Simulation summary

r2SCAN meta-GGA gives half-Heusler GdPdBi(100) a surface energy of 1.00 J/m2.
r2SCAN meta-GGA gives Sc17SnB36(10-11) (space group R-3m, No. 166) a surface energy of 2.54 J/m2.
r2SCAN meta-GGA predicts that BaAl2Si2(201) (space group Pnma, No. 62) has a surface energy of 0.83 J/m2.
r2SCAN meta-GGA gives the (101) surface of TiRhGe (space group Ima2) a surface energy of 1.66 J/m2.
r²SCAN+rVV10 predicts that the (11-3) surface of SnH4 (space group C2/c) has a surface energy of 0.09 J/m2.
r²SCAN+rVV10 predicts that BaAg3Zn2(10-10) (space group P6/mmm, No. 191) has a surface energy of 0.91 J/m2.
r2SCAN meta-GGA predicts that BiAsS3(010) (space group Pna21, No. 33) has a surface energy of 0.27 J/m2.
r²SCAN+rVV10 predicts that Na2Ba2Mg15(01-12) (space group R-3m, No. 166) has a surface energy of 0.73 J/m2.
r2SCAN meta-GGA predicts that Mo2AlGe3(-212) (space group P1, No. 1) has a surface energy of 1.65 J/m2.
r2SCAN meta-GGA gives Cd2GeP4(001) (space group Pnma, No. 62) a surface energy of 0.45 J/m2.
r2SCAN meta-GGA predicts that a (011) slab of chalcocyanite (copper sulfate) has a surface energy of 0.37 J/m2.
r2SCAN meta-GGA gives Tl24Hg7BeBr40(100) (space group I-4m2, No. 119) (remark: perhaps lowered by a distortion) a surface energy of 0.13 J/m2.
r2SCAN meta-GGA predicts that Ag8Hg4Ge3VO16(001) (space group Cm, No. 8) has a surface energy of 0.42 J/m2.
r2SCAN meta-GGA gives spinel cobalt(II,III) oxide(111) (remark: may be polar) a surface energy of 2.04 J/m2.
r²SCAN+U predicts that the (100) surface of Zn2MnPd2O8 (space group C2/m) has a surface energy of 0.45 J/m2.
r²SCAN+rVV10 gives NdSmTe3(100) (space group Pnma, No. 62) a surface energy of 0.66 J/m2.